DFT results

DFT (PBE) gives a nanosheet of scandium sesquitelluride (Sc2Te3) (-1% uniaxial strain along the shortest lattice vector) an orientationally averaged effective hole mass (harmonic average) of 0.170 mₑ, an energy relative to the unstrained structure of 0.634 meV per atom and a uniaxial stress (tension positive) of -0.641 N/m.
r2SCAN meta-GGA predicts that ScGe2SbTe5 [P3m1] (-1.5% isotropic strain within the (0001) plane) has an orientationally averaged effective hole mass (harmonic average) of 0.077 mₑ.
WC gives half-Heusler lithium zinc phosphide (+1.5% [110] uniaxial strain) an orientationally averaged effective hole mass (harmonic average) of 0.219 mₑ.
GLLB-SC predicts that Sr2InVO6 [Fm-3m] (+2.25% shear strain between [110] and [001]) (remark: doubtful) has an orientationally averaged effective hole mass (harmonic average) of 1.536 mₑ.
DFT-LDA gives ZrHfPb2O6 [P4/mmm] (remark: doubtful) an orientationally averaged effective hole mass (harmonic average) of 1.587 mₑ.
DFT-LDA gives Pb3SSeTe [I4mm] (remark: doubtful: the gap is so narrow that the bands may be inverted) an orientationally averaged effective hole mass (harmonic average) of 0.130 mₑ.
DFT (PBEsol) gives GeSi2O6 [C2] (+1% isotropic strain within the (001) plane) (remark: doubtful) an orientationally averaged effective hole mass (harmonic average) of 3.301 mₑ.
DFT (PBEsol) gives AlGaP2 [Pmc2_1] an orientationally averaged effective hole mass (harmonic average) of 0.343 mₑ.
revPBE gives Zr2PbBaO6 [P4/mmm] (-4.5% [110] uniaxial strain) an orientationally averaged effective hole mass (harmonic average) of 1.566 mₑ, an energy relative to the unstrained structure of 20.48 meV per atom and a σ (uniaxial, tension positive) of -9.652 GPa.
PBEsol+D3(BJ) gives w-BN [P63mc] (+3% uniaxial strain along [0001]) an orientationally averaged effective hole mass (harmonic average) of 0.684 mₑ, an energy relative to the unstrained structure of 15.89 meV per atom and a σ (uniaxial, tension positive) of 28.86 GPa.
DFT (PBEsol) gives sodium manganese(III) oxide (NaMnO2) [P2/c] (-2.4% isotropic strain within the (010) plane) (remark: doubtful) an orientationally averaged effective hole mass (harmonic average) of 0.816 mₑ.
AM05 gives vacancy-ordered double perovskite Rb2TeCl6 [Fm-3m] an orientationally averaged effective hole mass (harmonic average) of 2.261 mₑ.
DFT-LDA predicts that PbGeO2 [Cmc2_1] (remark: doubtful) has an orientationally averaged effective hole mass (harmonic average) of 2.117 mₑ.
DFT (PBE) gives TiSnS2Se2 [P3m1] (on the lattice of HfSnS2Se2) an orientationally averaged effective hole mass (harmonic average) of 0.180 mₑ.
r2SCAN meta-GGA gives Na2H3CO4F [P21/m] (+1% biaxial strain in the (010) plane) (remark: doubtful) an orientationally averaged effective hole mass (harmonic average) of 6.091 mₑ.
DFT (PBEsol) gives Ga2InAlO6 [P-3m1] (-1% isotropic strain within the (0001) plane) (remark: doubtful) an orientationally averaged effective hole mass (harmonic average) of 1.617 mₑ.